DFT results

## CaYIn (P63/mmc)
DFT-r2SCAN results
colour CIELAB (L*): 77
colour CIELAB (a*): 8
colour CIELAB (b*): 7
colour CIELAB (C*): 10

## FePaAsO5 (C2/c)
r2SCAN+U results
mean Bader basin volume (Fe): 14.2 Å³
mean Bader basin volume (Pa): 15.9 Å³
mean Bader basin volume (As): 13.8 Å³
mean Bader basin volume (O): 16.1 Å³

## CaPd9Bi2 (P4/mmm)
DFT-r2SCAN results
resistivity times mean free path along worst axis: 34.3 ×10⁻¹⁶ Ω m²

## CoIrSi (P4/nmm)
DFT-r2SCAN results
field gradient Vzz (Co): 6.46 ×10²¹ V/m²
field gradient's asymmetry (Co): 0.00
quadrupole coupling size (Co): 65.6 MHz
highest NQR line (Co): 14.1 MHz
field gradient Vzz (Si): -2.14 ×10²¹ V/m²
field gradient's asymmetry (Si): 0.00

## C4H2N5O6Rb (Pc)
r2SCAN+rVV10 results
shear modulus: 10.1 GPa
Young's modulus: 26.5 GPa
Poisson ratio: 0.31
density: 2.37 g/cm³
hydrostatic bulk modulus: 20.8 GPa
universal anisotropy index: 2.3

## MnCrVO4 (Imma)
r2SCAN+U results
site moments (Cr): 2.44 μB
site moments (V): -1.53 μB

## Mn3ZnC2 (P6_3/mmc)
DFT-r2SCAN results
colour CIELAB (L*): 77
colour CIELAB (a*): 1
colour CIELAB (b*): 8
colour CIELAB (C*): 8

## Na2RaCoV2O8 (P-3)
r2SCAN+U results
formation energy: -2.43 eV per atom